Q: What does ωB97X-D3(BJ) give for gaseous Ta(SH)2⁺ (singlet, rearranged, cation of: bis(sulfanyl)tantalum)?
A: The closest Ta-S distance is 2.075 Å.